r2SCAN meta-GGA gives an In atom (with a share of the trapped electrons; neighbours O at 2.09, 2.14, 2.15 and 2.20 Å; nearest metal In at 2.77 Å; 5.42 Å from the defect) at interstitial H (charge -1; as a hydroxyl; nearest metals Ga at 2.5 Å, Ga at 2.5 Å, In at 2.6 Å, In at 2.7 Å and In at 2.8 Å) in amorphous multicomponent oxide with In, Ga and Zn cations in a mole ratio of 4:1:1 (remark: a learned potential made the glass; the structure isn't a minimum in HSE06; metals trap two of the electrons, and in HSE06 such forms are almost never as stable as charge +1) an increase in s-electron count within the atomic sphere relative to the same atom without the defect of 0.07.
r2SCAN meta-GGA predicts that Mn-for-Ni substitution at the Σ5 (310)[001] STGB of fluorite NiSi2 (Ni substitutional site, 1.9 Å off the boundary plane, 1 solute/0.92 nm²) (remark: not checked against measurements) has an impurity segregation energy with respect to a substitutional lattice site in bulk NiSi2 (negative if bound) of 0.64 eV.